Formula	Space group	Theory	Result
LaScN2	R-3m	r²SCAN	crystal density 5.95 g/cc; cohesive energy 6.04 eV per atom
La4Ge3	I-43d	r2SCAN+rVV10	crystal density 6.29 g/cc; E_hull (compound itself excluded from the hull) -47 meV per atom; cohesive energy 5.14 eV per atom; density of states at the Fermi level 0.03 per eV per atom